hexagonal LiO (P63/mmc), Br substituting for Li (site 2 of 2), 1 in 16 | DFT-PBEsol | c-axis length 7.769 Å | mean distance between the dopant and its 6 nearest neighbours 2.389 Å | relative change in volume per atom 13.67 %
tetragonal Sr5Si2As (#140), neutral As_i, 32 atoms per supercell, pure elements as reference | DFT-r2SCAN | ΔE_f -1.15 eV
orthorhombic Sc2TiO5 (001) (#63), film 10.0 angstroms in thickness | SOGGA | IP 7.30 eV
orthorhombic Rh2Sb (#62), neutral V_Rh (site 2 of 2), 24-atom supercell, Rh-rich conditions | DFT (LDA) (remark: doubtful: it includes the strain energy of another functional's geometry) | ΔE_f 0.56 eV
hexagonal NbPtGe (11-20) (#187), film 6.5 angstroms in thickness | DFT-HSE06 | vacuum work function 4.60 eV
orthorhombic HfAu5 (#65) | DFT (LDA) | electronic DOS in a window of about ±0.2 eV centered on the Fermi energy 0.460 states/eV per atom
rhombohedral Nb2Fe3Co (#166), Au_Co, 1-in-4 replacement | r²SCAN+rVV10 | electronic DOS in a window of about ±0.4 eV centered on the Fermi energy 1.062 states/eV per atom | degree of spin polarisation around E_F 8.90 % | cell spin magnetic moment 34.95 Bohr magnetons | highest spin magnetic moment among all atomic sites 2.626 Bohr magnetons
CoPt7 (Fm-3m), Mn substituting for Co, 1 in 4 | PBEsol+DMFT | maximum dynamically screened moment of a d shell in the paramagnetic state 4.144 Bohr magnetons | instantaneous d-shell moment (maximum over sites) 4.221 Bohr magnetons
triclinic In6GaSb7 (#1), neutral Li_i, cell size N_atoms = 28 | DFT-HSE06 | calculated largest gap near E_F 0.335 eV | calculated HOMO-LUMO gap 0.000 eV
tetragonal Ir4Ni5 (#139), neutral V_Ir, 27-atom supercell, Ni-rich conditions | AM05 (remark: doubtful: it includes the strain energy of another functional's geometry) | ΔE_f 2.44 eV
W6Mo (I4/mmm), (101) surface, 9.4 Å film | DFT-r2SCAN | calculated electronic band gap 0.00 eV
Ti2TaSn (P4/mmm) | DFT-HSE06 | calculated electronic band gap 0.00 eV
orthorhombic Ni3CN (#63) | DFT (LDA) | electronic DOS in a window of about ±0.4 eV centered on the Fermi energy 0.584 states/eV per atom
monoclinic Ba5SrS5O (#8) | SevenNet-0 (machine-learned potential) | transverse acoustic velocity v_T in polycrystalline form 2.186 km/s | Debye temperature Θ_D from the average sound velocity 229.0 K
Nb3Fe7CoAl (P3m1), neutral Fe vacancy (next to 1 Co and 5 Fe), 36-atom cell, from the pure elements | r²SCAN+rVV10 (remark: not the ground state; doubtful: it includes the strain energy of another functional's geometry) | ΔE_f 2.40 eV
ZnNi2Se4 (I41/amd) | DFT (LDA) | electronic DOS in a window of about ±0.4 eV centered on the Fermi energy 0.623 states/eV per atom
rhombohedral Mg4Au3As (#166), Cd_Au (14-fold site), 1-in-12 replacement | AM05 | electronic DOS in a window of about ±0.4 eV centered on the Fermi energy 0.283 states/eV per atom
monoclinic Pb7Se6Te (001) (#12), film 9.6 angstroms in thickness | DFT-PBEsol | IP 4.49 eV
tetragonal CaSc2Pd2 (100) (#127), film 11.7 angstroms in thickness | DFT-r2SCAN (remark: doubtful) | electronic DOS in a window of about ±0.2 eV centered on the Fermi energy 0.824 states/eV per atom
monoclinic Sr4Hf2Ti2O11 (#6) | PBEsol+DMFT | maximum dynamically screened moment of a d shell in the paramagnetic state 0.095 Bohr magnetons | instantaneous d-shell moment (maximum over sites) 1.208 Bohr magnetons | quasiparticle mass renormalization 1.033
orthorhombic Fe2Pd5Au (#55), neutral V_Au, cell size N_atoms = 32 | DFT-r2SCAN | average nearest-neighbor outward relaxation at the defect site -0.080 Å | max. displacement of host atoms 0.155 Å
tetragonal Sc4IrPd3 (#123), neutral V_Sc (next to 8 Pd and 6 Sc), cell size N_atoms = 32 | N12 | electronic DOS in a window of about ±0.4 eV centered on the Fermi energy 0.668 states/eV per atom
rhombohedral Sr2SbBr (#166) | HSE12 | calculated electronic band gap 1.86 eV
rhombohedral Rb4CaBr6 (#167), neutral V_Rb (6-fold site), 44 atoms per supercell, pure elements as reference | DFT-r2SCAN | ΔE_f 5.08 eV
TeAsCl (P3m1) | r²SCAN+D3(BJ) | conduction-band effective mass 0.20 m_0
InAl4Sb5 (I-4) | PET-OMat-S (machine-learned potential) | incompressibility 46 GPa
rhombohedral Co3Sn4 (0001) (#166), film 8.8 angstroms in thickness | DFT-HSE06 (remark: doubtful: it includes the strain energy of another functional's geometry) | surface energy per unit area 0.82 J m⁻²
tetragonal Sn5SSe4 (110) (#139), film 11.8 angstroms in thickness | DFT (LDA) (remark: doubtful: it includes the strain energy of another functional's geometry) | surface energy per unit area 0.32 J m⁻²
SiN2 (Pa-3), Ga substituting for Si, 1 in 8 | DFT-r2SCAN | a-axis lattice constant 4.484 Å | mean distance between the dopant and its 6 nearest neighbours 2.008 Å | relative change in volume per atom 2.932 %
orthorhombic Zr5CN4 (#71) | r²SCAN+SOC | electronic DOS in a window of about ±0.4 eV centered on the Fermi energy 0.299 states/eV per atom
Au5Ag, (10-10)-cut slab, approximately 9 Å in thickness, {11-20}-oriented with respect to the parent hexagonal axes | DFT-HSE06 | vacuum work function 4.89 eV
HfTaCr (Imma) | DFT-r2SCAN | electronic DOS in a window of about ±0.4 eV centered on the Fermi energy 0.953 states/eV per atom